Simulation summary

Calculations on TiSi₃C₄ (P4̄m2) (+1.2% uniaxial strain along [001]) with DFT (PBEsol) yield a mean transverse strain of -0.342 %.
Calculations on HfGeSi₂O₈ (Pm) (-1.5% biaxial strain in the (010) plane) with PBE0@PBE yield a calculated smallest direct gap of 4.733 eV.
With DFT (PBEsol), we obtain for SnGeN₂ (Ima2) a hole mass (harmonic mean over directions) of 0.629 m_e.
Calculations on Ti5C2N3 (R-3m) with DFT-LDA yield a formation energy of -1.8 eV per atom.
Calculations on Ga₃Al₃NSb₅ (Pmm2) with DFT-LDA yield a formation energy of 0.0 eV per atom.
Calculations on B₂AsSb (R3m) (-1% uniaxial strain along [0001]) with optB88-vdW yield an energy relative to the unstrained cell of 1.363 meV/atom and a uniaxial stress, positive in tension of -2.654 GPa.
With DFT (PBEsol), we obtain for trigonal K₃NaCr₂O₈ (+1% uniaxial strain along [0001]) an energy relative to the unstrained cell of 0.222 meV/atom and a uniaxial stress, positive in tension of 0.631 GPa.
With MACE-MPA-0 (machine-learned potential), we obtain for Ba₄PbZr₅O₁₅ (P4/mmm) a bulk modulus of 152 GPa.
Calculations on In₂Hf₂O₇ (C2/m) with DFT (PBEsol) yield a static dielectric constant of 11.
With DFT (PBEsol), we obtain for HfSnO₄ (Cmmm) (-1.2% uniaxial strain along [001]) a lattice constant a of 6.806 Å, a lattice constant b of 6.848 Å, a lattice constant c of 3.156 Å, a density of 8.155 g/cm³, a mean distance to the nearest neighbour of 2.066 Å and a shortest distance from Sn to its first shell of neighbours of 2.071 Å.
Calculations on CsAu3O2 (P-3m1) with hybrid DFT (HSE06) yield a calculated smallest direct gap of 3.169 eV.
With PET-OMat-S (machine-learned potential), we obtain for CrW₂CN₂ (Amm2) a lowest optical phonon at the zone centre (negative if imaginary) of 76.24 cm⁻¹.
With DFT (PBEsol), we obtain for Ru8CuAl7 (I4/mmm) a volume of 13 Å³ per atom.
With DFT (PBEsol), we obtain for AuLiAl4 (Cccm) a density of states within about 0.4 eV of the Fermi level of 0.334 states/eV per atom.
Calculations on ZrTi₂Ta₂N₅ (R3m) with DFT (PBEsol) yield a formation energy of -1.6 eV per atom.
With SevenNet-0 (machine-learned potential), we obtain for W₃MoO₁₂ (P4mm) a volume of 14 Å³ per atom.